1. NiCN2 (space group Cmcm), neutral Ni vacancy, 32-atom cell: r²SCAN largest spin moment on one atom 1.447 μB